At the r²SCAN level, a (112̄0)-oriented surface of Al2 As1 In3 N4 (space group R3m, no. 160) (3.5 Å thick) shows an electron affinity of 3.82 eV.

At the HISS level, a (010)-oriented surface of Cd1 Pb3 Se1 Te3 (space group Amm2, no. 38) (13.2 Å thick) (remark: doubtful: the cell's symmetry or starting geometry may have kept it from a lower structure) shows an electron affinity of 4.43 eV.

According to r²SCAN, a (110)-oriented surface of Cu2 Mg1 S2 Se2 Si1 (space group Fmm2, no. 42) (13.8 Å thick) has an electron affinity of 4.16 eV.

At the PBEsol level, a (010)-oriented surface of Cd1 O3 Zn2 (space group Cc, no. 9) (15.1 Å thick) shows an electron affinity of 5.19 eV.

At the r²SCAN level, a (010)-oriented surface of Br1 F2 Hg1 Rb1 (space group P2₁/m, no. 11) (4.8 Å thick) shows an electron affinity of 3.16 eV.

According to HISS, the (11-20) surface of GaAl3P2As2 (space group P3m1) (3.9 Å film) has an electron affinity of 3.47 eV.

At the r²SCAN level, a (100)-oriented surface of Ba1 Bi1 H1 Mg1 (space group P4/nmm, no. 129) (9.4 Å thick) shows an electron affinity of 2.05 eV.

According to optPBE-vdW, the (11-20) surface of In4AlAs3Sb2 (space group R3m) (4.4 Å film) has an electron affinity of 3.84 eV.

At the r²SCAN level, a (110)-oriented surface of chalcopyrite silver gallium sulfide (space group I4̄2d, no. 122) (4.0 Å thick) shows an electron affinity of 3.58 eV.

At the HISS level, a (100)-oriented surface of ordered GaAs₀.₆Sb₀.₄ (space group I4̄m2, no. 119) (8.3 Å thick) shows an electron affinity of 3.80 eV.

According to r²SCAN, a (110) film of SrMnZrN3 (about 9 Å thick (on the ordered crystal's own axes), with Ca for the outermost Sr) (remark: doubtful) has an electron affinity of 3.04 eV.

At the r²SCAN level, a (001)-oriented surface of F1 La1 O3 Se1 (space group P2₁/m, no. 11) (20.1 Å thick) shows an electron affinity of 1.24 eV.

At the PBEsol level, a (112̄0)-oriented surface of Cs1 I1 O6 Pd1 (space group P312, no. 149) (7.7 Å thick) shows an electron affinity of 5.71 eV.

At the r²SCAN level, a sheet of MoTe2 shows an electron affinity of 3.93 eV.

At the PBEsol level, a (010)-oriented surface of Ce1 S6 Y3 (space group P2₁/m, no. 11) (3.9 Å thick) shows an electron affinity of 3.86 eV.

According to PBEsol+D3, S substituting for Se (3-fold site) in a sheet of As2Se3 (1 in 27) has an electron affinity of 4.74 eV.